Computed values

| Formula | Symmetry | Case | Theory | Remark | Result |
|---|---|---|---|---|---|
| Al8Cu | I4/mmm | - | LDA+SOC | - | electronic DOS in a window of about ±0.2 eV centered on the Fermi energy 0.325 states/eV per atom |
| C24H15NF6O8S8 | P-1 | - | rVV10 | - | lowest Γ-point phonon frequency excluding acoustic modes (imaginary reported as negative) -926.3 cm-1 |
| CaPbSeS | P4mm | - | PBEsol | without LO-TO splitting | highest optical phonon frequency at Γ 230 cm-1 |
| Zn7Se6Te | R3m | - | SCAN+rVV10 | doubtful: it includes the strain energy of another functional's geometry | E_f -0.70 eV/atom |
| BaAt2 | P-3m1 | - | HSE06+D3 | - | ρ 5.496 g/cc; average nearest-neighbor distance 3.536 angstrom; lattice parameter along the a axis 5.177 angstrom; c 7.256 angstrom; average distance from the Ba site to its 6 nearest neighbors 3.536 angstrom |
| Ta3Hf3Si4 | Amm2 | +1% uniaxial strain along [100] | OFR2 | - | electronic DOS in a window of about ±0.2 eV centered on the Fermi energy 0.300 states/eV per atom |
| Ca4P2HBr | R-3m | - | r2SCAN | - | cell volume per atom 24.6 Å³/atom |
| Al5CoFe4 | P4/mmm | - | LDA | - | E_f -0.46 eV/atom |